First-principles data

r2SCAN+rVV10 predicts that one NH3 molecule in amorphous SiN:H network in which H makes up 20% of the atoms (Si44N62H26 cell) (at one cell's lowest site, centred 2 Å from the nearest atom of the undisturbed glass, closest contact N to H 1.86 Å, at rest) (remark: the glass is a bond-switching model; for the intact gas, which may also react with the glass) has a highest harmonic vibrational wavenumber of the guest in the rigid glass of 3540 cm-1, a harmonic wavenumber ν̃ of the 2nd highest guest mode in a rigid glass matrix of 3520 cm-1, a harmonic wavenumber ν̃ of the 3rd highest guest mode in a rigid glass matrix of 3410 cm-1, a 4th highest harmonic frequency of the guest (host atoms fixed) of 1640 cm-1, a 5th highest harmonic frequency of the guest (host atoms fixed) of 1620 cm-1 and a 6th highest harmonic frequency of the guest (host atoms fixed) of 1120 cm-1.

r2SCAN+rVV10 gives one CH4 molecule in hydrogen-free a-SiOC containing 9 at.% carbon (Si42C10O64 cell) (at one cell's bottleneck, in a ring of 12 Si, 1 C and 11 O atoms, centred 2.7 Å from the nearest atom of the undisturbed glass, closest contact H to O 2.16 Å, at the transition state) (remark: the glass is a bond-switching model) a 7th highest harmonic frequency of the guest (host atoms fixed) of 1340 cm-1, a 8th highest harmonic frequency of the guest (host atoms fixed) of 1320 cm-1, a 9th highest harmonic frequency of the guest (host atoms fixed) of 1300 cm-1, a 10th highest harmonic frequency of the guest (host atoms fixed) of 390 cm-1, a 11th highest harmonic frequency of the guest (host atoms fixed) of 250 cm-1 and a 12th highest harmonic frequency of the guest (host atoms fixed) of 190 cm-1.

r2SCAN+rVV10 predicts that one NH3 molecule in low-density a-SiO2 (at one cell's lowest site, centred 2.4 Å from the nearest atom of the undisturbed glass, closest contact N to Si 2.03 Å, at rest) (remark: the glass is a bond-switching model) has a highest harmonic vibrational wavenumber of the guest in the rigid glass of 3540 cm-1, a harmonic wavenumber ν̃ of the 2nd highest guest mode in a rigid glass matrix of 3520 cm-1, a harmonic wavenumber ν̃ of the 3rd highest guest mode in a rigid glass matrix of 3420 cm-1, a 4th highest harmonic frequency of the guest (host atoms fixed) of 1640 cm-1, a 5th highest harmonic frequency of the guest (host atoms fixed) of 1630 cm-1 and a 6th highest harmonic frequency of the guest (host atoms fixed) of 1310 cm-1.

r2SCAN+rVV10 gives one Ar atom in a-SiBCN containing 8 at.% H (Si28B24N54C8H10 cell) (at one cell's bottleneck, in a ring of 5 Si, 4 B, 1 C and 8 N atoms, centred 1.71 Å from the nearest atom of the undisturbed glass, closest contact Ar to H 1.91 Å, at the transition state) (remark: the glass is a bond-switching model) a highest harmonic vibrational wavenumber of the guest in the rigid glass of 240 cm-1 and a harmonic wavenumber ν̃ of the 2nd highest guest mode in a rigid glass matrix of 110 cm-1.

r2SCAN+rVV10 predicts that one CH4 molecule in a-SiOCN containing 11 at.% H (Si40O40N18C10H14 cell) (at one cell's bottleneck, in a ring of 8 Si, 1 C, 2 N and 5 O atoms, centred 2.04 Å from the nearest atom of the undisturbed glass, closest contact H to H 1.89 Å, at the transition state) (remark: the glass is a bond-switching model) has a highest harmonic vibrational wavenumber of the guest in the rigid glass of 3230 cm-1, a harmonic wavenumber ν̃ of the 2nd highest guest mode in a rigid glass matrix of 3190 cm-1, a harmonic wavenumber ν̃ of the 3rd highest guest mode in a rigid glass matrix of 3150 cm-1, a 4th highest harmonic frequency of the guest (host atoms fixed) of 3040 cm-1, a 5th highest harmonic frequency of the guest (host atoms fixed) of 1580 cm-1 and a 6th highest harmonic frequency of the guest (host atoms fixed) of 1550 cm-1.

r2SCAN+rVV10 predicts that one NH3 molecule in fluorinated silicate glass (SiOF) containing 7 at.% F (Si36F8O68 cell) (at one cell's bottleneck, centred 2.37 Å from the nearest atom of the undisturbed glass, closest contact H to F 1.89 Å, at the transition state) (remark: the glass is a bond-switching model) has a highest harmonic vibrational wavenumber of the guest in the rigid glass of 3640 cm-1, a harmonic wavenumber ν̃ of the 2nd highest guest mode in a rigid glass matrix of 3610 cm-1, a harmonic wavenumber ν̃ of the 3rd highest guest mode in a rigid glass matrix of 3490 cm-1, a 4th highest harmonic frequency of the guest (host atoms fixed) of 1650 cm-1, a 5th highest harmonic frequency of the guest (host atoms fixed) of 1630 cm-1 and a 6th highest harmonic frequency of the guest (host atoms fixed) of 1030 cm-1.

r2SCAN+rVV10 predicts that one H2 molecule in vitreous Al2SiO5 (at one cell's bottleneck, in a ring of 3 Al, 3 Si and 6 O atoms, centred 1.82 Å from the nearest atom of the undisturbed glass, closest contact H to O 2.24 Å, at the transition state) (remark: a learned potential made the glass; bonds of the glass change) has a highest harmonic vibrational wavenumber of the guest in the rigid glass of 4460 cm-1, a harmonic wavenumber ν̃ of the 2nd highest guest mode in a rigid glass matrix of 950 cm-1, a harmonic wavenumber ν̃ of the 3rd highest guest mode in a rigid glass matrix of 640 cm-1, a 4th highest harmonic frequency of the guest (host atoms fixed) of 580 cm-1 and a 5th highest harmonic frequency of the guest (host atoms fixed) of 370 cm-1.

r2SCAN+rVV10 predicts that one He atom in vitreous AlN (at one cell's bottleneck, in a ring of 4 Al and 4 N atoms, centred 1.69 Å from the nearest atom of the undisturbed glass, closest contact He to Al 1.80 Å, at the transition state) (remark: a learned potential made the glass; bonds of the glass change; counted from a lower form of the glass) has a highest harmonic vibrational wavenumber of the guest in the rigid glass of 980 cm-1 and a harmonic wavenumber ν̃ of the 2nd highest guest mode in a rigid glass matrix of 620 cm-1.

r2SCAN+rVV10 gives one Ar atom in a-BN with sp² hybridization (at one cell's lowest site, centred 2.79 Å from the nearest atom of the undisturbed glass, closest contact Ar to N 2.97 Å, at rest) (remark: the glass is a bond-switching model) a highest harmonic vibrational wavenumber of the guest in the rigid glass of 170 cm-1, a harmonic wavenumber ν̃ of the 2nd highest guest mode in a rigid glass matrix of 120 cm-1 and a harmonic wavenumber ν̃ of the 3rd highest guest mode in a rigid glass matrix of 90 cm-1.

r2SCAN+rVV10 predicts that one HF molecule in P-doped silica glass (PSG, atomic P/Si = 1/8, Si32P4O74 supercell) (at one cell's lowest site, centred 2.61 Å from the nearest atom of the undisturbed glass, closest contact H to O 1.53 Å, at rest) (remark: the glass is a bond-switching model) has a highest harmonic vibrational wavenumber of the guest in the rigid glass of 3060 cm-1, a harmonic wavenumber ν̃ of the 2nd highest guest mode in a rigid glass matrix of 990 cm-1, a harmonic wavenumber ν̃ of the 3rd highest guest mode in a rigid glass matrix of 830 cm-1, a 4th highest harmonic frequency of the guest (host atoms fixed) of 230 cm-1, a 5th highest harmonic frequency of the guest (host atoms fixed) of 150 cm-1 and a 6th highest harmonic frequency of the guest (host atoms fixed) of 110 cm-1.

r2SCAN+rVV10 predicts that one CH4 molecule in hydrogenated amorphous silicon, with 10% H (modelled as H12Si108) (at one cell's bottleneck, in a ring of 16 Si atoms, centred 1.46 Å from the nearest atom of the undisturbed glass, closest contact H to H 1.82 Å, at the transition state) (remark: a learned potential made the glass) has a highest harmonic vibrational wavenumber of the guest in the rigid glass of 3200 cm-1, a harmonic wavenumber ν̃ of the 2nd highest guest mode in a rigid glass matrix of 3160 cm-1, a harmonic wavenumber ν̃ of the 3rd highest guest mode in a rigid glass matrix of 3140 cm-1, a 4th highest harmonic frequency of the guest (host atoms fixed) of 3020 cm-1, a 5th highest harmonic frequency of the guest (host atoms fixed) of 1530 cm-1 and a 6th highest harmonic frequency of the guest (host atoms fixed) of 1520 cm-1.

r2SCAN+rVV10 gives one H2O molecule in hydrogenated amorphous silicon carbide (SiC:H) with 42% H (modelled as Si40C44H60) (at one cell's bottleneck, in a ring of 9 Si and 9 C atoms, centred 1.53 Å from the nearest atom of the undisturbed glass, closest contact H to H 1.79 Å, at the transition state) (remark: the glass is a bond-switching model) a highest harmonic vibrational wavenumber of the guest in the rigid glass of 3790 cm-1, a harmonic wavenumber ν̃ of the 2nd highest guest mode in a rigid glass matrix of 3590 cm-1, a harmonic wavenumber ν̃ of the 3rd highest guest mode in a rigid glass matrix of 1580 cm-1, a 4th highest harmonic frequency of the guest (host atoms fixed) of 640 cm-1, a 5th highest harmonic frequency of the guest (host atoms fixed) of 490 cm-1 and a 6th highest harmonic frequency of the guest (host atoms fixed) of 380 cm-1.

r2SCAN+rVV10 gives one NH3 molecule in organosilicate glass (SiCOH) with one methyl group to three Si (modelled as Si30C10O55H30) (at one cell's bottleneck, in a ring of 13 Si and 13 O atoms, centred 1.11 Å from the nearest atom of the undisturbed glass, closest contact H to H 2.08 Å, at the transition state) (remark: the glass is a bond-switching model; a lower path may be missing; the top is approximate, as no saddle converged) a highest harmonic vibrational wavenumber of the guest in the rigid glass of 3590 cm-1, a harmonic wavenumber ν̃ of the 2nd highest guest mode in a rigid glass matrix of 3580 cm-1, a harmonic wavenumber ν̃ of the 3rd highest guest mode in a rigid glass matrix of 3470 cm-1, a 4th highest harmonic frequency of the guest (host atoms fixed) of 1650 cm-1, a 5th highest harmonic frequency of the guest (host atoms fixed) of 1640 cm-1 and a 6th highest harmonic frequency of the guest (host atoms fixed) of 1090 cm-1.

r2SCAN+rVV10 predicts that one H2 molecule in a-SiOₓ (x = 1.75, Si40O70 model) (at one cell's bottleneck, in a ring of 7 Si and 5 O atoms, centred 1.91 Å from the nearest atom of the undisturbed glass, closest contact H to O 2.19 Å, at the transition state) (remark: the glass is a bond-switching model) has a highest harmonic vibrational wavenumber of the guest in the rigid glass of 4460 cm-1, a harmonic wavenumber ν̃ of the 2nd highest guest mode in a rigid glass matrix of 800 cm-1, a harmonic wavenumber ν̃ of the 3rd highest guest mode in a rigid glass matrix of 450 cm-1, a 4th highest harmonic frequency of the guest (host atoms fixed) of 390 cm-1 and a 5th highest harmonic frequency of the guest (host atoms fixed) of 360 cm-1.

r2SCAN+rVV10 predicts that one NH3 molecule in organosilicate glass (SiCOH) with CH3/Si = 1 (Si22C22O33H66 model) (at one cell's lowest site, centred 2.46 Å from the nearest atom of the undisturbed glass, closest contact H to O 2.27 Å, at rest) (remark: the glass is a bond-switching model) has a 7th highest harmonic frequency of the guest (host atoms fixed) of 260 cm-1, a 8th highest harmonic frequency of the guest (host atoms fixed) of 220 cm-1, a 9th highest harmonic frequency of the guest (host atoms fixed) of 150 cm-1, a 10th highest harmonic frequency of the guest (host atoms fixed) of 120 cm-1 and a 11th highest harmonic frequency of the guest (host atoms fixed) of 100 cm-1.

r2SCAN+rVV10 gives one H2 molecule in vitreous InGaZnO4 (at one cell's lowest site, centred 2.06 Å from the nearest atom of the undisturbed glass, closest contact H to O 2.04 Å, at rest) (remark: a learned potential made the glass; for the intact gas, which may also react with the glass) a highest harmonic vibrational wavenumber of the guest in the rigid glass of 4070 cm-1, a harmonic wavenumber ν̃ of the 2nd highest guest mode in a rigid glass matrix of 850 cm-1, a harmonic wavenumber ν̃ of the 3rd highest guest mode in a rigid glass matrix of 640 cm-1, a 4th highest harmonic frequency of the guest (host atoms fixed) of 440 cm-1, a 5th highest harmonic frequency of the guest (host atoms fixed) of 390 cm-1 and a 6th highest harmonic frequency of the guest (host atoms fixed) of 190 cm-1.

r2SCAN+rVV10 gives one H2 molecule in amorphous GeS2 (at one cell's lowest site, centred 3.12 Å from the nearest atom of the undisturbed glass, closest contact H to S 2.98 Å, at rest) (remark: a learned potential made the glass) a highest harmonic vibrational wavenumber of the guest in the rigid glass of 4310 cm-1, a harmonic wavenumber ν̃ of the 2nd highest guest mode in a rigid glass matrix of 300 cm-1, a harmonic wavenumber ν̃ of the 3rd highest guest mode in a rigid glass matrix of 250 cm-1, a 4th highest harmonic frequency of the guest (host atoms fixed) of 230 cm-1, a 5th highest harmonic frequency of the guest (host atoms fixed) of 230 cm-1 and a 6th highest harmonic frequency of the guest (host atoms fixed) of 190 cm-1.

r2SCAN+rVV10 gives one CO2 molecule in hydrogenated amorphous carbon (a-C:H, 36 at.% H, C96H54 cell) (at one cell's lowest site, centred 2.44 Å from the nearest atom of the undisturbed glass, closest contact O to H 2.48 Å, at rest) (remark: the glass is a bond-switching model; for the intact gas, which may also react with the glass) a 7th highest harmonic frequency of the guest (host atoms fixed) of 80 cm-1, a 8th highest harmonic frequency of the guest (host atoms fixed) of 60 cm-1 and a 9th highest harmonic frequency of the guest (host atoms fixed) of 40 cm-1.

r2SCAN+rVV10 predicts that one H2O molecule in a-SiCN:H with 21 at.% H (modeled as Si46N32C26H28) (at one cell's lowest site, centred 1.9 Å from the nearest atom of the undisturbed glass, closest contact H to H 1.59 Å, at rest) (remark: the glass is a bond-switching model; for the intact gas, which may also react with the glass) has a 7th highest harmonic frequency of the guest (host atoms fixed) of 180 cm-1, a 8th highest harmonic frequency of the guest (host atoms fixed) of 150 cm-1 and a 9th highest harmonic frequency of the guest (host atoms fixed) of 110 cm-1.

r2SCAN+rVV10 gives one He atom in vitreous HfAl2O5 (at one cell's bottleneck, in a ring of 2 Al, 3 Hf and 5 O atoms, centred 1.63 Å from the nearest atom of the undisturbed glass, closest contact He to O 1.99 Å, at the transition state) (remark: a learned potential made the glass) a highest harmonic vibrational wavenumber of the guest in the rigid glass of 850 cm-1 and a harmonic wavenumber ν̃ of the 2nd highest guest mode in a rigid glass matrix of 510 cm-1.

r2SCAN+rVV10 predicts that one H2O molecule in vitreous TiO2 (at one cell's bottleneck, in a ring of 5 Ti and 5 O atoms, centred 1.4 Å from the nearest atom of the undisturbed glass, closest contact H to O 1.41 Å, at the transition state) (remark: a learned potential made the glass; bonds of the glass change; for the intact gas, which may also react with the glass) has a highest harmonic vibrational wavenumber of the guest in the rigid glass of 3560 cm-1, a harmonic wavenumber ν̃ of the 2nd highest guest mode in a rigid glass matrix of 2410 cm-1, a harmonic wavenumber ν̃ of the 3rd highest guest mode in a rigid glass matrix of 1580 cm-1, a 4th highest harmonic frequency of the guest (host atoms fixed) of 1050 cm-1, a 5th highest harmonic frequency of the guest (host atoms fixed) of 800 cm-1 and a 6th highest harmonic frequency of the guest (host atoms fixed) of 600 cm-1.

r2SCAN+rVV10 gives one H2 molecule in BPSG oxide with atomic ratios B/Si = 3/14 and P/Si = 2/14 (simulation cell Si28B6P4O75) (at one cell's lowest site, centred 3.09 Å from the nearest atom of the undisturbed glass, closest contact H to O 2.74 Å, at rest) (remark: the glass is a bond-switching model) a highest harmonic vibrational wavenumber of the guest in the rigid glass of 4340 cm-1, a harmonic wavenumber ν̃ of the 2nd highest guest mode in a rigid glass matrix of 300 cm-1, a harmonic wavenumber ν̃ of the 3rd highest guest mode in a rigid glass matrix of 260 cm-1, a 4th highest harmonic frequency of the guest (host atoms fixed) of 200 cm-1 and a 5th highest harmonic frequency of the guest (host atoms fixed) of 130 cm-1.

r2SCAN+rVV10 gives one HCl molecule in organosilicate glass (SiCOH) with CH3/Si = 2/3 (Si27C18O45H54 model) (at one cell's bottleneck, centred 1.96 Å from the nearest atom of the undisturbed glass, closest contact H to O 1.91 Å, at the transition state) (remark: the glass is a bond-switching model; a lower path may be missing) a highest harmonic vibrational wavenumber of the guest in the rigid glass of 2680 cm-1, a harmonic wavenumber ν̃ of the 2nd highest guest mode in a rigid glass matrix of 520 cm-1, a harmonic wavenumber ν̃ of the 3rd highest guest mode in a rigid glass matrix of 420 cm-1, a 4th highest harmonic frequency of the guest (host atoms fixed) of 130 cm-1 and a 5th highest harmonic frequency of the guest (host atoms fixed) of 100 cm-1.

r2SCAN+rVV10 predicts that one NH3 molecule in vitreous Si4O5N2 (at one cell's bottleneck, in a ring of 8 Si, 4 N and 4 O atoms, centred 1.95 Å from the nearest atom of the undisturbed glass, closest contact H to O 2.32 Å, at the transition state) (remark: a learned potential made the glass) has a 7th highest harmonic frequency of the guest (host atoms fixed) of 480 cm-1, a 8th highest harmonic frequency of the guest (host atoms fixed) of 470 cm-1, a 9th highest harmonic frequency of the guest (host atoms fixed) of 300 cm-1, a 10th highest harmonic frequency of the guest (host atoms fixed) of 240 cm-1 and a 11th highest harmonic frequency of the guest (host atoms fixed) of 190 cm-1.